Calculated properties

According to hybrid DFT (HSE06), O vacancy in the vicinity of the a-Al2O3/a-ZrO2 interface (2.0 Å into the amorphous ZrO2 from interface 1, at a site bonded to 3 Zr) (remark: one site in one model; a metastable level; the glass itself may hold the carrier; a nearby site is lower; a lower state of another sort isn't counted; this method missed its lab check; includes rebonding) has a vertical charge transition level above the VBM of amorphous ZrO2 (charge +1 → 0) of 5.14 eV, a reorganization energy in the final charge state, q = +1 → 0 of 0.93 eV, a vertical charge transition level above the VBM of amorphous ZrO2 (charge 0 → +1) of 3.06 eV, a reorganization energy in the final charge state, q = 0 → +1 of 1.14 eV and a configuration coordinate displacement ΔQ for the +1/0 transition of 9.0 amu^½ Å.